BaSrSnS₄ (barium strontium tin sulfide) [I4mm] | r²SCAN | hole mass (harmonic mean over directions) 0.929 m_e
In₅Bi₃S₃ (indium bismuth sulfide) [Pmm2] | PBEsol | reflectance at 589 nm 37.74 % | extinction coefficient at 589 nm 1.722 | refractive index at 193 nm 1.051 | extinction coefficient at 193 nm 1.702
C₁₀H₁₂N₂ [P2₁/c], at 2 gigapascals | CAM-B3LYP | computed smallest direct gap 7.819 eV
MgCo₂BiO₆ (magnesium cobalt bismuth oxide) [R3], -1% (0001) biaxial strain | r²SCAN | computed band gap 0.00 eV
CsNaZn3O4 [Cm] | r²SCAN | volume 14.3 Å³/atom
SrHgIn3 [I4mm], on the lattice of SrCuIn3 | PBEsol | density of states within about 0.2 eV of the Fermi level 0.257 states/eV per atom
Li-Zn compound Li₄Zn₃ [I4/mmm] | WC | volume 14.3 Å³/atom
Ca-Y-Cu-Ga compound CaYCu₂Ga₄ [Amm2] | PBEsol | formation energy -0.48 eV/atom
SnMg2S3 [P3m1] | vdW-DF | volume 27.7 Å³/atom
Cr-W compound Cr₃W₂ [C2/m] | PBEsol (remark: without LO-TO splitting) | highest zone-center phonon frequency 309 cm-1
Sr₂ScAuO₆ (strontium scandium gold oxide) [Fm3̄m], at 6 gigapascals | SevenNet-l3i5 (machine-learned potential) | volume 12.9 Å³/atom
MgGeP2 [I-42d], +2% biaxial strain in the (001) plane | HSE12 | computed smallest direct gap 2.146 eV | median energy of the optical transitions 5.291 eV; vs expt.: unstrained MgGeP2 (sphalerite, F-43m): band gap 2.0 eV